First-principles data

Q: What does MACE-MPA-0 (machine-learned potential) give for monoclinic Pt2PdTeSe5 (Cm) (remark: doubtful: it relaxed to a cell whose proportions differ from the given one's by over 8%)?
A: The E_f is -0.37 eV atom⁻¹.

Task: estimate the PET-OMat-S (machine-learned potential) result for rocksaline MgMoN2.
Answer: E_f -0.95 eV atom⁻¹

Task: estimate the SevenNet-0 (machine-learned potential) result for orthorhombic CrCu3Al2 (Cmmm).
Answer: E_f -0.11 eV atom⁻¹

Q: What does HSE06 give for hexagonal Sc2Hf3Fe (P63/mmc)?
A: The E_f is 0.32 eV atom⁻¹.

Task: estimate the r²SCAN+rVV10 result for CdPb4Se3Te2 (Cm).
Answer: E_f -0.57 eV atom⁻¹

Experiment gives Zr2Si (tetragonal, I4/mcm) a formation enthalpy of -208.5 kJ/mol.
Q: What does RPA@r²SCAN give for Zr2Si (P4/nmm)?
A: The E_f is -0.67 eV atom⁻¹.

Task: estimate the PBEsol result for MnNi2Ga3 (P4/mmm) (remark: not the ground state).
Answer: E_f -0.32 eV atom⁻¹

Q: What does LDA give for trigonal SrFe2O6 (P-31m) (remark: not the ground state; doubtful: it includes the strain energy of another functional's geometry)?
A: The E_f is -2.05 eV atom⁻¹.

Q: What does optB88-vdW give for BaMgAu2Zn (F222) (F222 order) (remark: doubtful: it includes the strain energy of another functional's geometry)?
A: The E_f is -0.63 eV atom⁻¹.

Q: What does r²SCAN+SOC give for monoclinic SrCaPd2Cd4Si2 (C2) (remark: doubtful: it includes the strain energy of another functional's geometry)?
A: The E_f is -0.40 eV atom⁻¹.

Q: What does LDA give for trigonal CaMgAg2Al2 (P-3m1) (remark: doubtful: it includes the strain energy of another functional's geometry)?
A: The E_f is -0.27 eV atom⁻¹.

Q: What does r²SCAN+D3(BJ) give for orthorhombic TaWV2S8 (Pmm2) (FM ordering)?
A: The E_f is -1.10 eV atom⁻¹.

Task: estimate the PET-OMat-S (machine-learned potential) result for orthorhombic SrCoRh4P2 (Immm).
Answer: E_f -0.65 eV atom⁻¹

Q: What does PET-OMat-S (machine-learned potential) give for rhombohedral CdGeN2 (R-3m)?
A: The E_f is 0.69 eV atom⁻¹.

Q: What does HSE06 give for tetragonal Al2GeS (I-42d)?
A: The E_f is -0.48 eV atom⁻¹.

Q: What does MS0 give for MgHf4N5 (I4/m) (remark: doubtful: it includes the strain energy of another functional's geometry)?
A: The E_f is -1.72 eV atom⁻¹.

Task: estimate the r2SCAN result for BePb4SSe4 (I4/m).
Answer: E_f -0.55 eV atom⁻¹

Task: estimate the PBEsol result for Pb3Mg2Se2Te3 (R3m).
Answer: E_f -0.63 eV atom⁻¹

Task: estimate the BEEF-vdW result for tetragonal TiIr4Ge3 (I4/mmm).
Answer: E_f -0.20 eV atom⁻¹

Task: estimate the PET-OMat-S (machine-learned potential) result for orthorhombic ordered TaAs0.5P0.5 (Imm2) (ordered Imm2 structure with 17% unlike-atom pairs).
Answer: E_f -0.71 eV atom⁻¹

Q: What does r2SCAN give for triclinic ScSeO (P-1)?
A: The E_f is -2.49 eV atom⁻¹.

Q: What does HSE06 give for tetragonal Ta3V4 (I4/mmm)?
A: The E_f is 0.01 eV atom⁻¹.

Q: What does LDA give for orthorhombic Zr2Cu3AgSn4 (C222) (remark: doubtful: it includes the strain energy of another functional's geometry)?
A: The E_f is -0.05 eV atom⁻¹.

Q: What does r2SCAN give for ZnAlPSe (R3m)?
A: The E_f is -0.79 eV atom⁻¹.

Q: What does PET-OMat-S (machine-learned potential) give for trigonal Cr4Mg2CAs (P-3m1)?
A: The E_f is 0.25 eV atom⁻¹.

Q: What does PBEsol give for CoNi4Cu2 (C2/m)?
A: The E_f is 0.04 eV atom⁻¹.

Task: estimate the r2SCAN result for tetragonal Mn8Sn (I4/mmm).
Answer: E_f 0.52 eV atom⁻¹

Q: What does r2SCAN give for EuMg5 (P6/mmm)?
A: The E_f is -0.06 eV atom⁻¹.

Task: estimate the HSE06 result for rhombohedral Y4PdAu2Zn (R-3m).
Answer: E_f -0.81 eV atom⁻¹

Q: What does r²SCAN+D3(BJ) give for rhombohedral KAg2PCl6 (R3)?
A: The E_f is -0.94 eV atom⁻¹.

Task: estimate the r2SCAN result for rhombohedral Pb7SSe4Te2 (R-3m).
Answer: E_f -0.62 eV atom⁻¹

Task: estimate the MACE-MPA-0 (machine-learned potential) result for μ-Ta7Co6.
Answer: E_f -0.26 eV atom⁻¹